Simulation summary

Crystal  Space group  Case  experiment  Functional  Remark  Result
monoclinic MoSn2Se6  No. 12  -  -  r2SCAN  not the ground state  electronic density of states near the Fermi level (within about 0.2 eV) 0.352 states/eV per atom; spin polarization near the Fermi level 40.10 %; largest on-site spin moment 1.510 μB
rhombohedral Hf2Ti2C3N  No. 166  (0001) in-plane biaxial strain of +2%  -  WC  -  electronic density of states near the Fermi level (within about 0.2 eV) 0.155 states/eV per atom
hexagonal Li2Pt  No. 191  -  -  WC  -  electronic density of states near the Fermi level (within about 0.2 eV) 0.229 states/eV per atom; average Fermi velocity 8.187 10⁵ m/s; Drude plasma energy ħω_p averaged over directions 5.868 eV; unscreened plasma energy in the basal plane 3.897 eV; c-axis unscreened plasma energy 8.541 eV; product of resistivity and electron mean free path, averaged over directions 13.15 10⁻¹⁶ Ω m²
PtCu3  P4/mmm  on the lattice of CoCu3  -  r2SCAN  -  electronic density of states near the Fermi level (within about 0.2 eV) 0.394 states/eV per atom; average Fermi velocity 7.554 10⁵ m/s
PbSi2C2Sn  Imm2  -  -  WC  -  electronic density of states near the Fermi level (within about 0.2 eV) 0.277 states/eV per atom
orthorhombic MgPbSn  No. 69  lattice fixed to that of AgPbSn  -  LDA  -  electronic density of states near the Fermi level (within about 0.2 eV) 0.437 states/eV per atom
rhombohedral ordered NiGe0.25Si0.75  No. 146  (10-10) in-plane biaxial strain of -3%  -  PBE  -  electronic density of states near the Fermi level (within about 0.2 eV) 0.373 states/eV per atom; strain-induced change in total energy 14.87 meV/atom; ⟨σ_∥⟩ (tension positive) -6.053 GPa
hexagonal LaTiAl4  No. 191  -  -  r2SCAN+SOC  -  electronic density of states near the Fermi level (within about 0.2 eV) 0.571 states/eV per atom
orthorhombic W2Re  No. 69  biaxially strained by +2% in the (001) plane, cell otherwise fixed  -  PBE  -  electronic density of states near the Fermi level (within about 0.2 eV) 0.790 states/eV per atom; average Fermi velocity 6.381 10⁵ m/s
tetragonal CdZn2As2  No. 111  lattice fixed to that of CdZn2P2  -  PBE+D3(BJ)  doubtful  electronic density of states near the Fermi level (within about 0.2 eV) 0.118 states/eV per atom
cubic LaFeO3  Pm-3m  -  LaFeO3 (Pnma): ordered moment 4.6 μB (for Fe)  PW91  -  electronic density of states near the Fermi level (within about 0.2 eV) 0.499 states/eV per atom; spin polarization near the Fermi level -59.00 %; largest on-site spin moment 2.533 μB
Fe2Sb  P4/nmm  -  -  PBE  -  electronic density of states near the Fermi level (within about 0.2 eV) 0.801 states/eV per atom; spin polarization near the Fermi level -32.30 %; largest on-site spin moment 2.536 μB
NbMoS3Se  -  sheet  -  GFN1-xTB (tight binding)  -  electronic density of states near the Fermi level (within about 0.2 eV) 0.818 states/eV per atom
tetragonal TaMo2W4Al  No. 123  -  -  r2SCAN  -  electronic density of states near the Fermi level (within about 0.2 eV) 0.722 states/eV per atom
monoclinic Ta3Ti2C5  No. 12  -1.5% strain applied along the [010] axis  -  r2SCAN  -  electronic density of states near the Fermi level (within about 0.2 eV) 0.286 states/eV per atom; strain-induced change in total energy 5.205 meV/atom; σ_uniaxial (tensile > 0) -10.38 GPa
monoclinic TaNbCN  No. 6  -1.5% strain applied along the [100] axis  -  PBE  -  electronic density of states near the Fermi level (within about 0.2 eV) 0.598 states/eV per atom; strain-induced change in total energy 0.987 meV/atom; σ_uniaxial (tensile > 0) -1.886 GPa